{"formula": "Hg₃Ir₄Si", "sg": "No. 139", "xc": "r²SCAN+SOC", "D(E) averaged from about 0.2 eV below to about 0.2 eV above EF [states/eV per atom]": 0.603}
{"formula": "AuPt₃Y₂", "sg": "No. 99", "case": "on the lattice of Y2AuAg3", "xc": "HSE12", "remark": "doubtful", "D(E) averaged from about 0.2 eV below to about 0.2 eV above EF [states/eV per atom]": 0.344}
{"formula": "Co₂NbNiSi₅", "sg": "No. 156", "xc": "OFR2", "D(E) averaged from about 0.2 eV below to about 0.2 eV above EF [states/eV per atom]": 0.233}
{"formula": "AgGeRh₂", "sg": "No. 225", "xc": "HSE06 hybrid DFT", "D(E) averaged from about 0.2 eV below to about 0.2 eV above EF [states/eV per atom]": 0.303, "average vF [10⁵ m/s]": 6.561}
{"formula": "L12 PdCu3", "sg": "Pm-3m", "xc": "vdW-DF", "D(E) averaged from about 0.2 eV below to about 0.2 eV above EF [states/eV per atom]": 0.355, "average vF [10⁵ m/s]": 7.471}
{"formula": "InNi₆Zn", "sg": "No. 187", "case": "spins ferromagnetic", "xc": "optPBE-vdW", "D(E) averaged from about 0.2 eV below to about 0.2 eV above EF [states/eV per atom]": 1.148, "spin polarization ratio near the Fermi energy [%]": -52.28, "largest local spin magnetic moment μ_spin [Bohr magnetons]": 0.296}
{"formula": "Au₃Co", "sg": "No. 221", "xc": "DFT (PBEsol)", "remark": "not the ground state", "D(E) averaged from about 0.2 eV below to about 0.2 eV above EF [states/eV per atom]": 1.608, "average vF [10⁵ m/s]": 1.944, "G_VRH [GPa]": 11.13, "Hill Young's modulus EH [GPa]": 32.64, "elastic tensor component C11 [GPa]": 167.2, "elastic tensor component C12 [GPa]": 160.0}
{"formula": "Fe3Ni", "sg": "Pm-3n", "xc": "TM", "D(E) averaged from about 0.2 eV below to about 0.2 eV above EF [states/eV per atom]": 0.836, "spin polarization ratio near the Fermi energy [%]": -56.15, "largest local spin magnetic moment μ_spin [Bohr magnetons]": 2.592}
{"formula": "In₂O₆PtSn", "sg": "No. 146", "xc": "r²SCAN+rVV10", "D(E) averaged from about 0.2 eV below to about 0.2 eV above EF [states/eV per atom]": 0.404}
{"formula": "AgAuNiSn", "sg": "No. 156", "case": "at 2.5 GPa", "xc": "r2SCAN meta-GGA", "D(E) averaged from about 0.2 eV below to about 0.2 eV above EF [states/eV per atom]": 0.347, "average vF [10⁵ m/s]": 6.442}
{"formula": "ordered PbHgSe₀.₅Te₁.₅", "sg": "No. 25", "xc": "revTPSS", "D(E) averaged from about 0.2 eV below to about 0.2 eV above EF [states/eV per atom]": 0.335}
{"formula": "NbSiV₂", "sg": "No. 40", "case": "-0.5% biaxial strain in the (100) plane", "xc": "r2SCAN meta-GGA", "D(E) averaged from about 0.2 eV below to about 0.2 eV above EF [states/eV per atom]": 1.142, "strain-induced change in total energy [meV atom⁻¹]": 0.530, "⟨σ∥⟩ (tension positive) [GPa]": -1.903}
{"formula": "Pd₆Se", "sg": "No. 166", "xc": "SCAN", "D(E) averaged from about 0.2 eV below to about 0.2 eV above EF [states/eV per atom]": 0.769}
{"formula": "Ba2Mo2CO5", "sg": "P4/mmm", "xc": "HSE12s", "D(E) averaged from about 0.2 eV below to about 0.2 eV above EF [states/eV per atom]": 0.201}
{"formula": "BiLa₃Se₂", "sg": "No. 164", "case": "+1.5% biaxial strain in the (0001) plane", "xc": "r2SCAN meta-GGA", "D(E) averaged from about 0.2 eV below to about 0.2 eV above EF [states/eV per atom]": 0.499, "strain-induced change in total energy [meV atom⁻¹]": 3.888, "⟨σ∥⟩ (tension positive) [GPa]": 1.323}
{"formula": "Co₂HfMg", "sg": "No. 225", "xc": "LAK", "D(E) averaged from about 0.2 eV below to about 0.2 eV above EF [states/eV per atom]": 0.131}